Within r²SCAN, Ba₂Pb(PO₄)₂ (R-3m) is found to have a highest zone-centre vibrational wavenumber excluding the longitudinal-optical (LO) shift of 1063 cm⁻¹, a Raman shift of the strongest line from 120 to 400 cm⁻¹ of 398 cm⁻¹, a Raman efficiency of the most intense line between 120 and 400 cm⁻¹ of 39.0 10⁻⁹ per cm and steradian, a total Raman dS/dΩ (non-LO modes, 120–400 cm⁻¹) of 89.5 10⁻⁹ per cm and steradian and an area of the dominant Raman band in the 120–400 cm⁻¹ window normalised to the whole-spectrum area of 20 %.